## cubic indium sesquioxide, Mg at an interstitial site, [defect] = 1×10²⁰ cm⁻³, q = +2, ignoring scattering from mobile carriers
HSE06 (partly with r²SCAN force constants) + T-matrix and Boltzmann transport results
remark: the same calculation in r2SCAN missed its lab check on dopants that give free carriers; the defect's scattering is probably a little low
phonon thermal conductivity at 300 K including only the defect's force-constant perturbation and not its mass: 11.0 W/m-K

## dissociative electron ionisation of an isolated SiH₃(NCO) molecule into SiH₃⁺, neutral NCO and 2 outgoing electrons
ωB97M-V//ωB97X-D3(BJ) results
remark: not checked against measurements
thermochemical threshold at 0 K: 12.96 eV

## wurtzite gallium(III) nitride, H at an interstitial site adjacent to a Be substitutional on Ga, charge 0, C3v symmetry, local vibrational mode: the 3rd highest of 5, in a phonon gap
HSE06 at r²SCAN's lattice results
remark: its lab check passed, but had no case like this
harmonic frequency: 517 cm⁻¹

## substrate-free HfO₂ film with a thickness of 6 cation layers, cut parallel to the (001) plane of the polar Pca21 crystal, polar axis: c, cell area: 26 Å², adsorbed H₂O: 3 per face, H⁺ moved from positive to negative face: 1
r²SCAN+rVV10 results
remark: the same calculation in HSE06 missed its lab check; some molecules are loosely bound and turn easily; sensitive to the arrangement of H; the k-mesh can miss a band edge
E_vac − E_VBM(bulk) at the positive polar surface: 6.39 eV
ionization energy (IE) from the bulk VBM at the face with negative polarization charge: 5.27 eV

## non-crystalline In-Zn oxide of metal composition In:Zn = 1:3, O atom (bonded to 1 In and 3 Zn; 2.57 Å from the defect) at interstitial H (charge +1; as a hydroxyl; nearest metals Zn at 2.5 Å, Zn at 2.5 Å, Zn at 2.6 Å, Zn at 2.6 Å and Zn at 2.6 Å)
r²SCAN results
remark: not checked against measurements; a learned potential made the glass; includes a lasting rearrangement of the glass; without the cell's charged background, about 0.2 eV higher per unit of positive charge; with the core hole its sign may differ
initial-state O 1s core-level binding energy shift relative to the O average in the defect-free film: 0.05 eV
initial-state ΔBE(O 1s) vs. the same atom without the defect: 0.25 eV

## ruthenium monoaluminide [Pm3̄m, No. 221], interstitial C diffusion
r²SCAN + harmonic transition-state theory results
remark: not checked against measurements
base-10 logarithm of the diffusivity D (m²/s) at 100 °C: -29.4
base-10 logarithm of the diffusivity D (m²/s) at 400 °C: -19.1
base-10 logarithm of the diffusivity D (m²/s) at 800 °C: -14.2
diffusion activation energy Q (from the slope of the Arrhenius plot at 400 °C): 1.73 eV
log₁₀ of the diffusivity prefactor in m²/s at 400 °C: -6.1

## amorphous phase of In-Ga-Zn-O with 2:1:1 cation stoichiometry, In atom (neighbours O at 2.03, 2.04 and 2.09 Å; H at 1.75 Å; nearest metal Zn at 3.21 Å; 1.75 Å from the defect) at interstitial H (charge -1; as H on metal; nearest metals In at 1.7 Å, In at 2.1 Å, Zn at 2.5 Å, In at 3.2 Å and In at 3.4 Å)
HSE06 ΔSCF on r²SCAN geometries results
remark: not checked against measurements; a learned potential made the glass; usually not the lowest form at this charge; includes a lasting rearrangement of the glass; without the cell's charged background, about 0.2 eV higher per unit of positive charge
EB(In 3d) − ⟨EB(In 3d, defect-free film)⟩: 0.15 eV

## surface obtained by adsorbing 7.2 HCl per nm² on bare a-Al₂O₃, cell area 1.11 nm²
r²SCAN+rVV10 results
remark: a rebuilt layer, which a real surface needn't reach; one patch of a glass that a learned potential made
mean Bader charge on the unmodified surface, lifted Al bonded to 3 added Cl: 2.57 e
mean net Bader charge after modification, lifted surface Al atoms bonded to 3 added Cl atoms: 2.50 e
average length of the intact Al–O back bonds before surface modification (lifted surface Al bonded to 3 added Cl): 1.681 Å
d_avg of uncleaved aluminum–oxygen back bonds once the surface is modified (lifted surface Al carrying 3 added Cl): 1.808 Å

## gaseous RhI4, name: rhodium tetraiodide
ωB97M-V//ωB97X-D3(BJ) results
remark: a ground state's spin is unsure; spin-contaminated
ΔE_relax (cation, neutral geometry → rearranged cation geometry): -0.66 eV

## AlCu [C2/m, No. 12], interstitial Cu, beta = 125°
r²SCAN + transition-state theory with r²SCAN vibrations results
remark: this method missed its lab check on diffusion in compounds
lg D of the migrating defect in the [010] direction (b axis), D in cm² s⁻¹, 300 °C: -13.9

## indium gallium zinc oxide [P2/m, No. 10], In vacancy, Ga and Zn ordered in rows, charge 0, spin 1/2, on the In site with 6 O at a mean 2.19 Å, about C1 symmetry, nucleus: In with 6 O at 2.08 to 2.41 Å, 2.41 Å from the atom with the most spin
PBEsol on HSE06 geometries results
remark: the state is in doubt; the isotropic part lacks core polarization
¹¹⁵In isotropic hyperfine constant: -28.8 MHz
¹¹⁵In anisotropic HF coupling A_aniso (A∥ = A_iso + 2A_aniso): -0.72 MHz

## the gas-phase ion-pair formation e⁻ + TeBr3 → TeBr2⁺ + Br⁻ + e⁻
r²SCAN-D4//ωB97X-D3(BJ) results
remark: not checked against measurements
thermochemical threshold at 0 K: 6.51 eV

## dissociative electron ionisation of an isolated SiCl₃(SH) molecule into SiCl₃⁺, neutral SH and 2 outgoing electrons
PBE0-D3(BJ)//ωB97X-D3(BJ) results
remark: not checked against measurements
thermochemical threshold at 0 K: 11.66 eV

## reaction Rh(EtCp)(CO)* → Rh(EtCp)* + CO* on Rh(111)
rev-vdW-DF2 results
r(Rh···C) of the scissile bond in the transition structure: 2.71 Å
TS imaginary mode frequency with a frozen slab (absolute value): 51 cm⁻¹
net atomic Bader charges summed over the adsorbate in the transition state: 0.15 e
ZPE correction to the forward barrier: -0.01 eV

## Fe_Ga accompanied by added H near the interface of an a-SiO₂ layer on a-InGaZnO₄ (model #2), 4.1 Å from interface 1 on the amorphous InGaZnO₄ side
r²SCAN results
remark: one site in one model; the glass itself may hold the carrier; an unsure charge correction; the same calculation in HSE06 missed its lab check
Et − Ev (+2/+1), a-InGaZnO₄: 0.71 eV

## carborundum [P6₃mc, No. 186], Al substituting for Si at the C-core basal-plane 90° Shockley partial, 4H polytype, Burgers vector 1/3⟨1-100⟩, line along ⟨11-20⟩, glide plane (0001), core structure: glide set, with the double-period reconstruction, one defect per 12.3 Å of line
r²SCAN results
distance between aluminum and its closest atom in the bulk, charge -1: 1.97 Å
Löwdin charge of Al in the bulk, charge state -1: 0.83 e

## diamond cubic elemental silicon [Fd3̄m, No. 227], H at an interstitial site adjacent to C at an interstitial site, charge +1, Cs symmetry, local vibrational mode: the 5th highest of 7
r²SCAN results
H→D isotope shift of the defect's harmonic vibrational frequency: -38.9 cm⁻¹
harmonic H/D frequency ratio with the defect's H replaced by D: 1.056
change in harmonic wavenumber when the defect's carbon-12 atom is replaced by carbon-13: -21.4 cm⁻¹

## HfZrO4 [Pc], W on Hf's site, polar orthorhombic phase, Hf and Zr in alternate (001) planes, charge +2
r²SCAN results
remark: such values missed their lab check, which had only other elements
zirconium 3d initial-state core-level shift (CLS) in binding energy with respect to the pristine crystal, for the one atom with the lower value among 2 inequivalent types 3.4 Å from the center of the defect: 0.31 eV
initial-state Zr 3d core-level binding energy shift relative to the pristine crystal for an atom 3.4 Å from the defect center (higher value of 2 inequivalent site types at that distance): 0.37 eV
initial-state contribution to the Zr 3d XPS binding-energy shift from the pristine crystal, averaged over 2 atoms 3.5 Å from the defect centre: 0.30 eV
Zr 3d EB(defective) − EB(pristine) in the initial-state picture for an atom 3.7 Å from the defect centre: 0.46 eV

## barium-doped tetragonal HfO₂ (space group P42/nmc) with Ba on 3.12% of its cation sites and compensating vacancies on 1.56% of its O sites, epitaxially strained to the (001) plane of the polar phase at -1% biaxial strain, in its own lowest-energy orientation, single Hf₃₁BaO₆₃ SQS
r²SCAN+rVV10 results
remark: not checked against measurements; the tetragonal cell is distorted, and is tetragonal only on average
ε∞ (mean): 4.74

## Ruddlesden-Popper Sr2TiO4 with 1 Zr for Ti in 4 formula units, stress-free, space group P4/m, the ideal Ruddlesden-Popper cell's axes a ≤ b
LDA results
remark: not checked against measurements
cell length a: 3.869 Å
lattice parameter b: 3.869 Å
unit-cell edge length c: 12.554 Å
V per formula unit: 93.96 Å3
mean interoctahedral B–X–B bond angle: 170.0 °

## 3R-MoS2 [R3m], Cr on Mo's site
r²SCAN+rVV10 results
Bader charge on Cr for defect charge state q = 0: 1.20 e
Bader charge on Cr for defect charge state q = -1: 1.25 e

## Co segregated to the Σ11 (113)[11̄0] symmetric tilt GB in face-centred cubic Ir, on Ir sites, solute coverage 2.72 atoms/nm²
PBEsol + Landauer transport results
remark: the same calculation in r2SCAN missed its lab check on pure metals' clean boundaries; the functionals differ widely on the added resistance; what a magnetic solute adds depends strongly on the functional; may not be converged
RA_↑: 0.717 fΩ m²
AR_↓: 0.602 fΩ m²

## CO(ads) on nitrogen-terminated ε-TaN(101̄1)
r²SCAN+rVV10//rev-vdW-DF2 results
remark: the same calculation in rev-vdW-DF2 missed its lab check
adsorption energy E_ads (negative = bound): -2.15 eV
ΔE_form with CH₄, H₂O and H₂ gases as the energy reference: 0.92 eV

## the third transition state in the aqueous cleavage of the Si-O bond of Si(OH)3-OSn(OH)3 (a cluster model of a silicate of Sn) by acid hydrolysis with H3O⁺, 3 further explicit waters, etchant at 1 mol/L, associative path; at this point: Si-O breaks
B3LYP-D4/C-PCM results
internuclear distance of the scissile Si–O bond to the leaving group: 2.235 Å
abs(ν_imag): 136 cm⁻¹